hybrid DFT (HSE06) run on Mg2PdF8 (space group C2/m), (001) surface, ending in 2 F over MgF2, from the bulk band edges finished: electron affinity χ = 6.5 eV
r²SCAN+rVV10 on a learned potential's paths run on Ba2ZnSb2 (space group Ibam), Zn interstitial migration, ion charge: 2, path: the easiest that leads in all three directions finished: migration energy for three-dimensional diffusion = 1.37 eV